Crystal; Case; Method; Remark; XPS binding-energy shift of Si 2p from the same atom's defect-free value [eV]
nitrided SiO₂ on (001) silicon; "Si atom (bonded to 1 F at 1.60 Å and 3 Si at 2.34 to 2.40 Å; bonded to the added F; 1.4 Å into the Si from the interface) at a Si dangling bond (backed by three Si) with added F (charge 0; 0.6 Å into the Si from the interface) in a stack"; r²SCAN ΔSCF on HSE06 geometries; "atoms' shifts narrowly missed their lab check; one small model of the interface; the frozen core made Si's shifts 12% too large in test molecules"; 0.98